DFT results

* CaPdF6 (R-3, No. 148): DFT-r2SCAN electron effective mass m* 7.20 m_e